reaction Rh(hfac)(CO)2* → Rh(CO)2* + hfac* on Rh(211) precovered with 1.1 hfac per nm², 1.78 nm² cell, hfac: hexafluoroacetylacetonate / rev-vdW-DF2 (remark: this method missed its lab check on clean surfaces' barriers; DFT didn't follow the whole path; it binds differently on the clean surface; the clean surface's value is doubtful) / ΔETS relative to the clean surface (gas-phase reference for both): 1.61 eV
Ir(211) surface step HCOOH(a) → CHOH(a) + O(a) (1.6 MeCp/nm² preadsorbed), 1.82 nm² cell / optB88-vdW//rev-vdW-DF2 (remark: the same calculation in rev-vdW-DF2 missed its lab check on clean surfaces' barriers; the clean surface's cell may differ in width) / ΔETS relative to the clean surface (gas-phase reference for both): -0.08 eV
Ru(dmpd)2* → Ru(CH3C(CH)CHC(CH2)CH3)(dmpd)* + H* on Ru(10-15) at 5.9 NH per nm² precoverage, 1.69 nm² cell, dmpd: 2,4-dimethylpentadienyl / RPBE//rev-vdW-DF2 (remark: the layer rearranges into a higher form than its reference, and a lower one may exist; the search may have missed a lower arrangement of the layer; it binds differently on the clean surface) / ΔETS relative to the clean surface (gas-phase reference for both): 3.38 eV
reaction MoCp(CO)2(NO)* + O* → MoCp(CO)(NO)* + CO2* on Mo(321) precovered with 10.8 O per nm², 1.67 nm² cell / RPBE//rev-vdW-DF2 (remark: the barrier may be too high, as the path starts above the reactants' lowest state; the layer rearranges into a higher form than its reference, and a lower one may exist; the clean surface's cell may differ in width; the clean surface's value is doubtful) / ΔETS relative to the clean surface (gas-phase reference for both): 4.25 eV
surface step SiH3N(CH3)2* → N(CH3)2* + SiH3* on CoSi(100), cobalt/silicon-terminated, precovered by 0.6 iPr-dad per nm², 1.56 nm² cell, iPr-dad: 1,4-diisopropyl-1,4-diazabutadiene / r2SCAN+rVV10//rev-vdW-DF2 (remark: the same calculation in rev-vdW-DF2 missed its lab check on clean surfaces' barriers; the energy of spin polarization is rev-vdW-DF2's; only an estimate, as no saddle converged; the slab's lower magnetic state isn't used; the clean surface's cell may differ in width) / ΔETS relative to the clean surface (gas-phase reference for both): 0.29 eV